Q: What does PET-MAD-S 1.6 (machine-learned potential) give for tetragonal Mg3BN3 (magnesium boron nitride) (P4/mmm) ((100) biaxial strain, ε = +0.75%) (remark: without LO-TO splitting)?
A: The highest optical phonon frequency at Γ is 1739 cm⁻¹.

Task: estimate the HSE03 result for HfPd5Al4 (P4/mmm).
Answer: calculated electronic band gap 0.0 eV

Q: What does optB86b-vdW give for O1-nickel dioxide (P-3m1) (uniaxially strained by +1.5% along [0001]) (remark: doubtful: it relaxed to a cell whose proportions differ from the given one's by over 8%)?
A: The hole effective mass (harmonic mean over directions) is 3.418 m₀, the strain-induced change in total energy is 0.019 meV per atom and the σ (uniaxial, tension positive) is 0.541 GPa.

Q: What does HSE06@PBE give for rhombohedral Ag2 C2 Mg1 O6 (R-3) (at the lattice parameters of Na2MgC2O6)?
A: The calculated electronic band gap is 3.2 eV.

Task: estimate the DFT-HSE06 result for trigonal Cd1 Se3 Zn2 (P3m1).
Answer: mean atomic volume 25 Å3/atom

Q: What does revTPSS give for monoclinic Cl2 Ni1 O1 Pt1 (C2/c) (remark: doubtful: it includes the strain energy of another functional's geometry)?
A: The formation energy from the elements is -0.3 eV atom⁻¹.

Task: estimate the MS0 result for tetragonal Cs1 Hg1 Li1 Te2 (I-4m2).
Answer: conduction-band effective mass 0.15 m₀

Q: What does DFT-r2SCAN give for tetragonal Co4 Ge6 Hf1 (I-42m) (uniaxially strained by +1% along [110])?
A: The mean atomic volume is 15 Å3/atom.

Q: What does DFT-PBEsol give for monoclinic Ba1 Hf1 S4 Sr1 (P21/m)?
A: The mean atomic volume is 28 Å3/atom.

Q: What does DFT-HSE06 give for tetragonal Hg1 Pb1 Se2 (I-42d)?
A: The calculated electronic band gap is 1.5 eV.

Task: estimate the DFT-HSE06 result for tetragonal Ca1 Mg1 Rb2 Sb2 (I4mm).
Answer: total-energy difference E − E(ordered P-4m2) 5.945 meV per atom

Task: estimate the DFT-PBEsol result for GdOCl (P4/nmm) (-1.5% uniaxial strain along [001]).
Answer: mean atomic volume 17 Å3/atom

Task: estimate the DFT-PBEsol result for tetragonal Al5 Pt1 Ti4 (P4/mmm).
Answer: density of states within about 0.2 eV of the Fermi energy 0.734 states/eV per atom

Q: What does r2SCAN+D4 give for monoclinic C16H28CuN2O2 (C2/c) ((100) biaxial strain, ε = -1.5%)?
A: The largest atomic spin magnetic moment is 0.614 μB.

Task: estimate the DFT-PBEsol result for rhombohedral Mo1 Ta7 (R-3m).
Answer: mean atomic volume 17 Å3/atom

Q: What does r2SCAN+SOC give for chromium gallium carbide MAX phase?
A: The density of states within about 0.2 eV of the Fermi energy is 0.723 states/eV per atom.

Task: estimate the DFT-r2SCAN result for alpha-beryllia (sheared by +5.4% between the [11-20] and [1-100] axes).
Answer: strain-induced change in total energy 10.40 meV per atom and σ_shear 8.966 GPa

Q: What does HISS give for tetragonal Ag1 Cu1 Hg5 (I4mm)?
A: The calculated electronic band gap is 0.0 eV.

Task: estimate the WC result for rhombohedral ordered Ga0.25Al0.75As (R3m) (under biaxial strain of -3% in the (0001) plane, other dimensions fixed).
Answer: strain-induced change in total energy 24.18 meV per atom and mean in-plane stress (negative in compression) -5.979 GPa

Q: What does TM give for monoclinic Ag3 Al2 Cu3 Ni2 (Pm)?
A: The density of states within about 0.2 eV of the Fermi energy is 0.534 states/eV per atom, the DOS spin polarization near EF is -23.83 % and the largest atomic spin magnetic moment is 0.388 μB.

Q: What does PET-OMat-S (machine-learned potential) give for Ag2VCl5Br (I4mm)?
A: The formation energy from the elements is -0.9 eV atom⁻¹.

Task: estimate the DFT-r2SCAN result for rhombohedral B13 O2 (R-3m).
Answer: mean atomic volume 7 Å3/atom

Q: What does DFT-r2SCAN give for orthorhombic Pd1 Pt1 Si1 (Pnma)?
A: The mean atomic volume is 15 Å3/atom.

Task: estimate the PET-OMAD-S (machine-learned potential) result for hexagonal Ba5 Ga5 Sn1 (P-6m2) ((0001) biaxial strain, ε = +1.2%).
Answer: mean atomic volume 30 Å3/atom

Task: estimate the rVV10 result for triclinic C12H12N2Te2 (P-1) (under 4 GPa).
Answer: conduction-band effective mass 0.62 m₀

Task: estimate the DFT-r2SCAN result for Ag2BiGaSe4 (C2/m).
Answer: density of states within about 0.2 eV of the Fermi energy 0.133 states/eV per atom

Q: What does DFT (LDA) give for tetragonal C1 Ca1 Co1 (P4/nmm) (remark: doubtful: it includes the strain energy of another functional's geometry)?
A: The formation energy from the elements is -0.2 eV atom⁻¹.

Task: estimate the DFT-PBEsol result for orthorhombic Co2 Ta1 Ti1 (Pmmm) (Pmmm configuration) (remark: doubtful).
Answer: formation energy from the elements -0.3 eV atom⁻¹

Q: What does PET-OMat-S+D3(BJ) (machine-learned potential) give for trigonal Cd5 Mg1 Se4 Te2 (P3m1)?
A: The bulk modulus is 45 GPa.

Task: estimate the DFT (LDA) result for orthorhombic Al4 Ga1 Si1 Y2 (Amm2) (under biaxial strain of +1.5% in the (001) plane, other dimensions fixed).
Answer: density of states within about 0.2 eV of the Fermi energy 0.264 states/eV per atom

Task: estimate the r2SCAN+rVV10 result for orthorhombic Cl1 Cr2 I1 Te2 (Pmm2).
Answer: density of states within about 0.2 eV of the Fermi energy 0.214 states/eV per atom, DOS spin polarization near EF 68.94 % and largest atomic spin magnetic moment 3.342 μB

Q: What does DFT-PBEsol give for trigonal Al3 Rh2 (P-3m1)?
A: The bulk modulus is 160 GPa.